otherwise H-terminated Si(001)-(2×1), reaction Ge2H5* → GeH* + GeH4(g) (elimination from an adsorbed fragment; the group's GeH3 leaves with one of its own H atoms) at the two atoms of one dimer (Si-Ge2H5 and Si-H), 2.36 nm² slab cell
functional: r2SCAN+rVV10
zero-point correction to the reaction energy (to the separated products): -0.06 eV

CoCl2 bulk (R-3m), etch reaction CoCl2(s) + NMe3(g) → CoCl2(NMe3)(g)
functional: RPBE//r2SCAN+rVV10
remark: only r2SCAN+rVV10 has a lab check's verdict
overall reaction energy per atom removed: -0.09 eV

ZrO2(001) (monoclinic, fluorinated, bridging F: 7.5 nm⁻²), surface O atom (bonded to 2 Zr; 0.2 Å below the surface's top heavy atom; one of 4 alike)
functional: HSE06 ΔSCF on r2SCAN+rVV10 geometries
remark: its lab check passed, but had no case like this
core-level O 1s binding energy (from the vacuum level, calibrated to one measured line): 535.61 eV
core-level O 1s binding-energy shift (relative to the substrate's own line): -0.57 eV

aqueous Ta-O scission with H3PO4 as the etching species (TaO(OH)2-OTaO(OH)2 cluster for Ta2O5), 3 additional explicit water molecules, 1 M etchant, pathway in which the metal first binds the incoming group
functional: r2SCAN-D4/SMD//B3LYP-D4
remark: this method missed its lab check; the change with temperature is unreliable; the metal has fewer neighbors than in many solids, so may react far more easily than its film; the metal may hold too few waters; ωB97M-V's barriers on metals are below measured ones; forms with a further bridge, which can be much lower, were left out
log10 of the Eyring rate per bond in s⁻¹ (80 °C, 1 mol/L of etchant): 4.2
log10 of the Eyring rate per bond in s⁻¹ (160 °C, 1 mol/L of etchant): 5.7

polar Pca2₁ ZrO2 containing Y on 6.25% of cation sites together with compensating O-site vacancies on 1.56% of O sites, (001) film, biaxial strain ε = -2%, one quasi-random cation arrangement in a Zr30Y2O63 cell
functional: DFT-PBEsol
remark: not checked against measurements
lattice constant a: 5.160 Å
lattice constant b: 4.964 Å
lattice constant c: 5.171 Å

Co + Rh system (two neutral atoms in free space), lowest-energy state found, with respect to the isolated atoms
functional: scalar-relativistic PBE0
remark: not checked against measurements
interaction energy (0.3 Å apart): 7796.4 eV
interaction energy (0.35 Å apart): 5236.0 eV
interaction energy (0.4 Å apart): 3631.6 eV
interaction energy (0.45 Å apart): 2593.7 eV
interaction energy (0.5 Å apart): 1905.0 eV
interaction energy (0.6 Å apart): 1014.7 eV

pristine (001) facet of monoclinic-phase WO3, ordered monolayer of the phosphonic acid C2H7O3P (R-PO(OH)2 → RPO3H* + H*, R = ethyl, H* on a surface anion), molecular coverage 1.84 nm⁻², 1 per periodic cell
functional: r2SCAN+rVV10 on rev-vdW-DF2 geometries
remark: this kind of calculation missed its lab check; such changes were mostly too negative; protons moved, so the layer isn't quite the equation's product
change in work function on coating (the step in the vacuum level, with no band bending): -1.18 eV

AlH2(EtCp) adsorbed on Al/Co-terminated CoAl(110)
functional: rev-vdW-DF2
remark: this method missed its lab check; some starts fell apart, so it may be short-lived
adsorption energy (negative if bound): -3.94 eV
formation energy (against Al(s), CH4(g) and H2(g)): 3.78 eV

aqueous half-reaction [VOCl(OH)(H2O)2] + H2O + H⁺ + e⁻ ⇌ [VCl(OH)2(H2O)3]
functional: r2SCAN-D4/SMD//B3LYP-D4 with 12 explicit outer waters
remark: the method's mean absolute error on like measurements is 0.30 V
standard reduction potential vs SHE: 0.00 V

gas-phase dissociation SiH2Et → SiHEt + H
functional: PBE0-D3(BJ)//ωB97X-D3(BJ)
remark: not checked against measurements
bond dissociation energy at 0 K: 2.93 eV

gaseous SeH(SiMe3), name: hydrido(trimethylsilyl)selenium
functional: CCSD(T)//ωB97X-D3(BJ)
remark: not checked against measurements; the ion is at best metastable
adiabatic electron affinity (the anion is in loosely held pieces): -0.54 eV
anion vertical detachment energy (the anion is in loosely held pieces): 1.45 eV

gallium interstitial in amorphous Si4O5N2, charge state +1, ground-state site in each structural model, averaged over models
functional: DFT-r2SCAN
remark: this method missed its lab check; a learned potential made the glass
distance from Ga to its nearest atom: 1.92 Å